Simulation summary

We ran hybrid DFT (HSE06) on orthorhombic Mg5TiSn2 (space group C222, orthorhombic) and found that its near-Fermi-level density of states (DOS, window half-width ≈ 0.2 eV) is 0.400 states/eV per atom, its spin polarization around the Fermi energy is -4.80 % and its maximum spin magnetic moment on a single atom is 1.485 μB.